Relaxed structures from a DFT study of Pt(MeCp)Me3 adsorbed on fluorinated anatase TiO2(101), with 5.2 terminal F and 5.2 bridging F per nm²

They can include metastable forms and reference structures, such as a clean host or a free molecule. Learned potentials proposed many of the starting structures, and made any amorphous part.

A slab (C9F24H16O84PtTi48), relaxed in r2SCAN+rVV10 with the first 42 atoms held:
182
Lattice="11.3252 0 0 0 10.2475 0 0 0 36" pbc="T T F"
F 3.767 3.546 5.002
F 7.538 3.544 5.002
F 11.314 3.545 5
F 1.879 8.669 5.002
F 5.65 8.667 5.001
F 9.429 8.669 5.001
F 3.764 1.224 6.089
F 7.542 1.224 6.09
F 11.317 1.224 6.089
F 1.877 6.347 6.089
F 5.652 6.347 6.089
F 9.429 6.348 6.089
Ti 3.766 3.128 6.697
Ti 7.542 3.128 6.697
Ti 11.317 3.127 6.695
Ti 1.878 8.25 6.697
Ti 5.652 8.25 6.696
Ti 9.428 8.251 6.696
O 1.878 3.411 6.979
O 5.653 3.412 6.982
O 9.428 3.411 6.98
O 3.765 8.535 6.982
O 7.541 8.535 6.98
O 11.316 8.536 6.98
O 3.765 4.921 7.495
O 7.541 4.921 7.494
O 11.316 4.92 7.494
O 1.878 10.044 7.495
O 5.653 10.044 7.493
O 9.428 10.045 7.494
Ti 3.766 0.142 7.724
Ti 7.541 0.141 7.724
Ti 11.317 0.142 7.724
Ti 1.879 5.265 7.725
Ti 5.654 5.265 7.725
Ti 9.43 5.266 7.725
O 3.767 1.957 8.402
O 7.542 1.957 8.403
O 11.316 1.958 8.403
O 1.879 7.081 8.402
O 5.655 7.081 8.403
O 9.43 7.081 8.403
O 1.878 4.924 9.57
O 5.654 4.924 9.57
O 9.429 4.924 9.571
O 3.766 10.048 9.569
O 7.54 10.048 9.57
O 11.316 10.048 9.57
Ti 3.766 1.679 10.265
Ti 7.541 1.677 10.264
Ti 11.316 1.678 10.265
Ti 1.878 6.801 10.265
Ti 5.654 6.801 10.265
Ti 9.428 6.8 10.266
O 1.878 2.023 10.465
O 5.654 2.023 10.465
O 9.428 2.023 10.466
O 3.766 7.146 10.465
O 7.541 7.146 10.466
O 11.316 7.146 10.465
O 3.766 3.508 11.034
O 7.541 3.507 11.035
O 11.316 3.507 11.036
O 1.878 8.631 11.033
O 5.653 8.631 11.034
O 9.428 8.631 11.034
Ti 1.878 3.857 11.218
Ti 5.654 3.857 11.216
Ti 9.428 3.857 11.219
Ti 3.765 8.981 11.214
Ti 7.541 8.981 11.217
Ti 11.316 8.981 11.216
O 3.766 0.591 11.907
O 7.541 0.59 11.909
O 11.315 0.59 11.909
O 1.877 5.714 11.91
O 5.653 5.713 11.909
O 9.428 5.714 11.91
O 1.879 3.555 13.102
O 5.653 3.555 13.101
O 9.428 3.557 13.104
O 3.765 8.681 13.099
O 7.542 8.68 13.102
O 11.314 8.68 13.102
Ti 3.766 0.292 13.771
Ti 7.541 0.289 13.773
Ti 11.315 0.289 13.773
Ti 1.876 5.411 13.775
Ti 5.654 5.413 13.774
Ti 9.427 5.411 13.776
O 1.878 0.641 13.972
O 5.654 0.643 13.971
O 9.428 0.641 13.975
O 3.764 5.763 13.975
O 7.541 5.765 13.975
O 11.314 5.765 13.976
O 5.654 7.246 14.547
O 3.765 2.123 14.552
O 7.541 2.122 14.554
O 11.315 2.121 14.552
O 1.876 7.245 14.552
O 9.427 7.246 14.553
Ti 1.877 2.463 14.741
Ti 5.654 2.466 14.737
Ti 9.428 2.465 14.744
Ti 3.764 7.588 14.734
Ti 7.54 7.588 14.742
Ti 11.314 7.59 14.74
O 1.87 4.347 15.435
O 5.656 4.351 15.434
O 9.426 4.352 15.44
O 3.768 9.478 15.431
O 7.537 9.474 15.435
O 11.314 9.476 15.434
O 1.877 2.19 16.621
O 5.652 2.196 16.62
O 9.432 2.196 16.623
O 3.771 7.322 16.611
O 7.54 7.319 16.624
O 11.309 7.322 16.622
Ti 1.873 4.032 17.26
Ti 5.652 4.042 17.261
Ti 9.425 4.031 17.264
Ti 3.766 9.163 17.252
Ti 7.542 9.161 17.259
Ti 11.314 9.161 17.259
O 3.761 4.372 17.503
O 7.539 4.375 17.521
O 11.311 4.369 17.522
O 1.877 9.506 17.502
O 5.652 9.497 17.521
O 9.429 9.496 17.515
O 7.542 0.762 18.027
O 1.873 5.883 18.019
O 5.649 5.885 18.036
O 9.426 5.883 18.05
O 3.768 0.757 18.05
O 11.314 0.759 18.054
Ti 1.876 1.044 18.313
Ti 9.426 1.042 18.323
Ti 5.656 1.054 18.298
Ti 3.758 6.165 18.296
Ti 7.538 6.17 18.316
Ti 11.312 6.169 18.309
F 1.88 2.943 18.921
F 9.422 2.941 18.924
F 5.644 2.958 18.914
F 0.005 8.076 18.92
F 3.731 8.066 18.903
F 7.538 8.079 18.924
F 1.895 0.612 20.026
F 9.406 0.612 20.027
F 5.689 0.667 20.022
F 3.741 5.746 20.004
F 0.014 5.776 20.024
F 7.523 5.777 20.032
H 3.87 9.756 21.147
H 6.369 8.764 21.319
H 1.352 7.617 21.382
C 4.161 8.835 21.625
C 5.473 8.303 21.706
C 3.263 7.902 22.247
C 1.786 8.032 22.297
C 5.404 7.053 22.397
H 1.478 9.077 22.355
H 6.236 6.395 22.594
C 4.04 6.822 22.743
H 1.361 7.482 23.137
H 3.65 5.951 23.248
H 5.817 0.869 23.408
Pt 4.772 8.755 23.85
C 5.967 0.142 24.207
H 3.033 0.438 24.171
H 7.001 10.039 24.19
C 3.305 9.85 24.815
H 2.45 9.19 24.964
H 5.752 0.602 25.17
H 6.026 7.35 25.647
C 5.206 8.065 25.74
H 3.655 10.22 25.776
H 4.337 7.562 26.166
H 5.505 8.88 26.398

A slab (C9F24H16O84PtTi48, net moment 0.9 μB), relaxed in r2SCAN+rVV10 with the first 42 atoms held:
182
Lattice="11.3252 0 0 0 10.2475 0 0 0 36" pbc="T T F"
F 3.767 3.546 5.002
F 7.538 3.544 5.002
F 11.314 3.545 5
F 1.879 8.669 5.002
F 5.65 8.667 5.001
F 9.429 8.669 5.001
F 3.764 1.224 6.089
F 7.542 1.224 6.09
F 11.317 1.224 6.089
F 1.877 6.347 6.089
F 5.652 6.347 6.089
F 9.429 6.348 6.089
Ti 3.766 3.128 6.697
Ti 7.542 3.128 6.697
Ti 11.317 3.127 6.695
Ti 1.878 8.25 6.697
Ti 5.652 8.25 6.696
Ti 9.428 8.251 6.696
O 1.878 3.411 6.979
O 5.653 3.412 6.982
O 9.428 3.411 6.98
O 3.765 8.535 6.982
O 7.541 8.535 6.98
O 11.316 8.536 6.98
O 3.765 4.921 7.495
O 7.541 4.921 7.494
O 11.316 4.92 7.494
O 1.878 10.044 7.495
O 5.653 10.044 7.493
O 9.428 10.045 7.494
Ti 3.766 0.142 7.724
Ti 7.541 0.141 7.724
Ti 11.317 0.142 7.724
Ti 1.879 5.265 7.725
Ti 5.654 5.265 7.725
Ti 9.43 5.266 7.725
O 3.767 1.957 8.402
O 7.542 1.957 8.403
O 11.316 1.958 8.403
O 1.879 7.081 8.402
O 5.655 7.081 8.403
O 9.43 7.081 8.403
O 1.877 4.924 9.571
O 5.653 4.924 9.571
O 9.429 4.924 9.571
O 3.766 10.048 9.57
O 7.54 10.048 9.57
O 11.316 10.048 9.57
Ti 3.765 1.678 10.265
Ti 7.541 1.678 10.265
Ti 11.316 1.677 10.265
Ti 1.877 6.801 10.265
Ti 5.653 6.802 10.266
Ti 9.429 6.801 10.266
O 1.878 2.023 10.464
O 5.653 2.023 10.465
O 9.428 2.023 10.465
O 3.765 7.147 10.464
O 7.541 7.147 10.465
O 11.316 7.147 10.465
O 3.765 3.507 11.036
O 7.54 3.507 11.035
O 11.316 3.507 11.037
O 1.878 8.631 11.035
O 5.653 8.631 11.035
O 9.429 8.631 11.036
Ti 1.877 3.857 11.218
Ti 5.653 3.858 11.214
Ti 9.428 3.857 11.217
Ti 3.765 8.98 11.215
Ti 7.541 8.981 11.214
Ti 11.316 8.982 11.218
O 3.764 0.591 11.908
O 7.54 0.59 11.909
O 11.316 0.59 11.91
O 1.877 5.714 11.91
O 5.653 5.714 11.909
O 9.429 5.714 11.91
O 1.877 3.556 13.105
O 5.653 3.556 13.102
O 9.427 3.556 13.103
O 3.766 8.679 13.101
O 7.54 8.68 13.102
O 11.316 8.68 13.104
Ti 3.763 0.29 13.771
Ti 7.54 0.291 13.772
Ti 11.315 0.288 13.775
Ti 1.876 5.411 13.775
Ti 5.653 5.415 13.774
Ti 9.43 5.411 13.775
O 1.876 0.642 13.975
O 5.652 0.643 13.972
O 9.427 0.642 13.973
O 3.764 5.766 13.974
O 7.541 5.765 13.974
O 11.315 5.765 13.976
O 3.764 2.122 14.554
O 7.539 2.122 14.555
O 11.315 2.122 14.553
O 1.877 7.246 14.554
O 5.653 7.245 14.555
O 9.429 7.245 14.553
Ti 1.876 2.465 14.742
Ti 5.651 2.467 14.731
Ti 9.428 2.465 14.74
Ti 3.764 7.588 14.736
Ti 7.542 7.59 14.733
Ti 11.315 7.59 14.744
O 9.431 4.35 15.436
O 1.876 4.351 15.44
O 5.649 4.352 15.434
O 3.76 9.475 15.432
O 7.541 9.476 15.433
O 11.31 9.476 15.439
O 1.873 2.194 16.625
O 5.65 2.197 16.618
O 9.432 2.194 16.623
O 3.76 7.32 16.621
O 7.547 7.321 16.62
O 11.318 7.32 16.625
Ti 1.873 4.03 17.264
Ti 5.65 4.042 17.259
Ti 9.432 4.032 17.261
Ti 3.758 9.162 17.253
Ti 7.54 9.163 17.256
Ti 11.313 9.154 17.263
O 3.762 4.374 17.516
O 7.541 4.375 17.506
O 11.315 4.371 17.522
O 1.874 9.497 17.515
O 5.648 9.502 17.503
O 9.425 9.492 17.524
O 3.762 0.761 18.034
O 7.539 0.761 18.03
O 5.652 5.885 18.03
O 9.429 5.885 18.035
O 11.313 0.757 18.054
O 1.875 5.881 18.053
Ti 1.873 1.043 18.32
Ti 9.426 1.045 18.315
Ti 5.649 1.052 18.279
Ti 3.759 6.168 18.306
Ti 7.543 6.168 18.289
Ti 11.313 6.168 18.326
F 1.878 2.942 18.925
F 9.419 2.946 18.921
F 5.654 2.95 18.915
F 3.766 8.079 18.918
F 7.501 8.074 18.918
F 11.312 8.07 18.927
F 1.901 0.619 20.03
F 5.658 0.629 20.003
F 9.408 0.63 20.027
F 3.794 5.77 20.022
F 7.545 5.755 20.01
F 11.298 5.754 20.032
H 5.27 8.533 20.776
H 8.687 8.518 21.037
H 6.118 6.164 21.724
H 7.24 0.561 21.841
C 5.289 8.227 21.809
H 8.953 7.074 22.048
C 8.838 8.16 22.055
H 4.812 0.789 22.209
C 5.726 6.978 22.312
H 3.231 0.055 22.355
H 9.722 8.633 22.48
C 4.214 0.122 22.831
C 7.648 0.307 22.817
H 8.725 0.45 22.816
C 4.819 9.018 22.918
Pt 7.158 8.571 23.161
H 7.186 0.902 23.605
C 5.555 6.988 23.733
H 4.089 0.565 23.819
C 5.005 8.252 24.097
H 5.786 6.175 24.404
H 9.252 9.357 24.604
C 8.352 8.784 24.818
H 8.631 7.777 25.139
H 4.751 8.574 25.096
H 7.789 9.276 25.612

A slab (C9F24H16O84PtTi48), relaxed in r2SCAN+rVV10 with the first 42 atoms held:
182
Lattice="11.3252 0 0 0 10.2475 0 0 0 36" pbc="T T F"
F 3.767 3.546 5.002
F 7.538 3.544 5.002
F 11.314 3.545 5
F 1.879 8.669 5.002
F 5.65 8.667 5.001
F 9.429 8.669 5.001
F 3.764 1.224 6.089
F 7.542 1.224 6.09
F 11.317 1.224 6.089
F 1.877 6.347 6.089
F 5.652 6.347 6.089
F 9.429 6.348 6.089
Ti 3.766 3.128 6.697
Ti 7.542 3.128 6.697
Ti 11.317 3.127 6.695
Ti 1.878 8.25 6.697
Ti 5.652 8.25 6.696
Ti 9.428 8.251 6.696
O 1.878 3.411 6.979
O 5.653 3.412 6.982
O 9.428 3.411 6.98
O 3.765 8.535 6.982
O 7.541 8.535 6.98
O 11.316 8.536 6.98
O 3.765 4.921 7.495
O 7.541 4.921 7.494
O 11.316 4.92 7.494
O 1.878 10.044 7.495
O 5.653 10.044 7.493
O 9.428 10.045 7.494
Ti 3.766 0.142 7.724
Ti 7.541 0.141 7.724
Ti 11.317 0.142 7.724
Ti 1.879 5.265 7.725
Ti 5.654 5.265 7.725
Ti 9.43 5.266 7.725
O 3.767 1.957 8.402
O 7.542 1.957 8.403
O 11.316 1.958 8.403
O 1.879 7.081 8.402
O 5.655 7.081 8.403
O 9.43 7.081 8.403
O 1.878 4.924 9.571
O 5.653 4.924 9.571
O 9.429 4.924 9.57
O 3.766 10.048 9.57
O 7.541 10.048 9.57
O 11.316 10.048 9.571
Ti 3.766 1.677 10.265
Ti 7.542 1.679 10.265
Ti 11.317 1.677 10.265
Ti 1.879 6.801 10.265
Ti 5.654 6.801 10.265
Ti 9.43 6.801 10.266
O 1.879 2.023 10.465
O 5.654 2.023 10.465
O 9.429 2.023 10.465
O 3.766 7.147 10.464
O 7.542 7.146 10.465
O 11.317 7.147 10.465
O 3.766 3.507 11.035
O 7.542 3.507 11.034
O 11.317 3.507 11.035
O 1.879 8.631 11.036
O 5.654 8.631 11.035
O 9.43 8.631 11.036
Ti 1.879 3.857 11.218
Ti 5.654 3.857 11.216
Ti 9.43 3.857 11.216
Ti 3.766 8.981 11.216
Ti 7.542 8.981 11.213
Ti 11.317 8.982 11.218
O 3.766 0.59 11.909
O 7.542 0.591 11.908
O 11.318 0.59 11.91
O 1.879 5.714 11.91
O 5.654 5.714 11.909
O 9.431 5.713 11.909
O 1.879 3.556 13.104
O 5.655 3.556 13.102
O 9.429 3.555 13.102
O 3.767 8.679 13.103
O 7.541 8.68 13.101
O 11.318 8.681 13.105
Ti 3.766 0.289 13.774
Ti 7.542 0.292 13.772
Ti 11.318 0.287 13.775
Ti 1.88 5.411 13.775
Ti 5.654 5.413 13.774
Ti 9.432 5.412 13.774
O 1.879 0.64 13.976
O 5.654 0.641 13.973
O 9.43 0.643 13.972
O 3.767 5.766 13.974
O 7.542 5.765 13.973
O 11.318 5.764 13.976
O 3.766 2.121 14.552
O 7.542 2.122 14.555
O 11.318 2.122 14.553
O 1.879 7.246 14.554
O 5.655 7.245 14.556
O 9.431 7.245 14.55
Ti 1.879 2.464 14.743
Ti 5.653 2.465 14.736
Ti 9.431 2.465 14.738
Ti 3.766 7.59 14.739
Ti 7.543 7.59 14.729
Ti 11.318 7.589 14.743
O 1.883 4.35 15.438
O 5.651 4.349 15.433
O 9.434 4.35 15.434
O 3.766 9.476 15.436
O 7.547 9.476 15.431
O 11.314 9.476 15.441
O 1.878 2.193 16.624
O 5.649 2.195 16.62
O 9.436 2.195 16.622
O 3.761 7.322 16.623
O 7.55 7.321 16.616
O 11.318 7.318 16.623
Ti 1.88 4.027 17.262
Ti 5.651 4.035 17.258
Ti 9.438 4.033 17.258
Ti 3.765 9.163 17.261
Ti 7.544 9.169 17.254
Ti 11.318 9.155 17.264
O 3.767 4.37 17.519
O 7.544 4.374 17.499
O 11.321 4.372 17.513
O 1.879 9.498 17.518
O 5.654 9.504 17.505
O 9.431 9.492 17.529
O 3.767 0.76 18.048
O 7.543 0.764 18.021
O 1.882 5.881 18.048
O 5.653 5.885 18.02
O 9.434 5.883 18.039
O 11.315 0.757 18.055
Ti 1.877 1.041 18.328
Ti 5.654 1.047 18.301
Ti 9.431 1.048 18.313
Ti 3.766 6.171 18.304
Ti 7.546 6.166 18.269
Ti 11.323 6.164 18.321
F 1.88 2.943 18.925
F 5.664 2.95 18.92
F 9.427 2.954 18.918
F 0.008 8.063 18.925
F 3.787 8.076 18.92
F 7.515 8.076 18.91
F 1.882 0.621 20.033
F 5.681 0.625 20.017
F 9.387 0.656 20.029
F 11.315 5.73 20.026
F 3.799 5.777 20.023
F 7.522 5.768 19.997
H 9.207 7.959 20.704
H 6.085 7.795 20.896
C 9.651 8.113 21.687
H 5.987 5.162 21.79
H 10.541 7.497 21.792
H 9.91 9.168 21.802
H 8.635 5.345 22.042
C 6.178 7.946 21.959
H 6.698 10.108 22.11
H 4.484 5.475 22.64
C 6.503 9.169 22.603
C 5.572 5.54 22.724
C 8.954 5.753 22.999
C 5.971 6.95 22.959
H 10.039 5.732 23.071
Pt 8.23 7.691 23.102
H 5.887 4.896 23.545
H 8.514 5.201 23.829
C 6.509 8.93 24.016
H 10.665 7.655 24.147
C 6.181 7.566 24.235
C 9.686 7.937 24.528
H 9.691 8.996 24.799
H 6.721 9.664 24.778
H 6.086 7.075 25.192
H 9.448 7.336 25.406
